Simulation summary

r2SCAN run on GaAs, Ca atom occupying a Ga lattice site, charge -1, atom: Ga with 4 As at 2.40 to 2.47 Å, 4.1 Å from the defect finished: ground-state partial charge on gallium from Bader analysis = 0.67 e, Bader charge difference Δq of Ga (defective minus pristine crystal) = 0.00 e
r2SCAN run on zinc-blende GaP in F-43m, Zn on Ga's site next to a vacancy of P, charge 0, atom: Ga with 3 P at 2.39 to 2.47 Å and 1 Ga at 3.07 Å, 2.0 Å from the defect (remark: the vacancy's electrons may be shared out unevenly) finished: ground-state partial charge on gallium from Bader analysis = 0.52 e, Bader charge difference Δq of Ga (defective minus pristine crystal) = -0.28 e
r²SCAN on r²SCAN+rVV10 geometries run on Si(100)-(2×1) with every dimer capped by one OH and one H, the OH groups aligned on one side of the row, Ga atom (in C2H6Ga; bonded to 2 C, and to 2 O of the surface) of the adsorbed product of the step O-H* + GaMe3 → O-GaMe2* + CH4, at a coverage of 0.85/nm² (remark: the surface is metastable, as it has a lower form; the product may have lower forms) finished: initial-state Bader charge of Ga (no core hole) = 1.48 e, final-state Bader charge of Ga, including the core-hole charge = 1.79 e, extra electrons in the adsorbate's Bader volumes with the core hole relative to the ground state (overestimate of charge transfer) = 0.24